Relaxed structures from a DFT study of these cases:
- rock-salt CaO with 1 Sr for Ca in 16 formula units; stress-free
- rock-salt SrO; stress-free

They can include metastable forms, forms that only their symmetry keeps from distorting, and reference structures, such as a clean host or a free molecule. Many lattices were held, and may come from another functional. Learned potentials proposed many of the starting structures, and made any amorphous part.

A crystal, started in the rock salt structure (Ca15SrO16), relaxed in PBEsol with the lattice free:
{"group": "Im-3m", "cell": {"a": 9.578}, "sites": [["Ca", "6b", 0, 0, 0.5], ["Ca", "24h", 0, 0.2515, 0.2515], ["O", "8c", 0.25, 0.25, 0.25], ["O", "12d", 0, 0.25, 0.5], ["O", "12e", 0, 0, 0.257], ["Sr", "2a", 0, 0, 0]]}

A crystal, started in the rock salt structure (Ca15SrO16), relaxed in r2SCAN+rVV10 with the lattice free:
{"group": "Im-3m", "cell": {"a": 9.604}, "sites": [["Ca", "6b", 0, 0, 0.5], ["Ca", "24h", 0, 0.2515, 0.2515], ["O", "8c", 0.25, 0.25, 0.25], ["O", "12d", 0, 0.25, 0.5], ["O", "12e", 0, 0, 0.2571], ["Sr", "2a", 0, 0, 0]]}

A crystal, started in the rock salt structure (Ca15SrO16), relaxed in LDA with the lattice free:
{"group": "Im-3m", "cell": {"a": 9.463}, "sites": [["Ca", "6b", 0, 0, 0.5], ["Ca", "24h", 0, 0.2515, 0.2515], ["O", "8c", 0.25, 0.25, 0.25], ["O", "12d", 0, 0.25, 0.5], ["O", "12e", 0, 0, 0.2572], ["Sr", "2a", 0, 0, 0]]}
